Computed values

formula; symmetry; theory; remark; ΔE_mix vs. P-4m2 Rb2SrCaAs2 and P-4m2 Cs2SrCaAs2 [meV/atom]
Cs3RbSr2Ca2As4; Fmm2; PBEsol+D3(BJ); doubtful: it includes the strain energy of another functional's geometry; 1.323